Simulation summary

crystal  space group  system  method  remark  result
ScGaO₃  R32  -  PBE  doubtful  reciprocal of the direction-averaged inverse hole effective mass 1.447 m₀
Fe  Fm3̄m  neutral Fe self-interstitial (Feᵢ), supercell of 27 atoms  PBEsol  doubtful: the cells may be in different spin or electronic states, so their differences needn't come from the stated change  density of states within about 0.4 eV of the Fermi energy 1.348 states/eV per atom; electron spin polarization in an energy window around EF -4.91 %; net μ_spin per cell 4.428 μ_B; largest atomic spin magnetic moment 1.809 μ_B